Simulation summary

crystal	system	functional	remark	BE(Mo 3d5/2) relative to the Fermi edge with single-line experimental calibration [eV]	ΔE_B(Mo 3d5/2) relative to the substrate line [eV]
clean Mo(110) surface	surface Mo atom (bonded to 10 Mo, and to N of the adsorbate; 0.2 Å above the adsorbate-free surface's top heavy atom; one of 3 alike) beside intact adsorbed Hf(NEt2)4, adsorbed at an areal density of 0.65/nm²	PBEsol ΔSCF on r2SCAN+rVV10 geometries	its lab check passed, but had no case like this	227.78	-0.12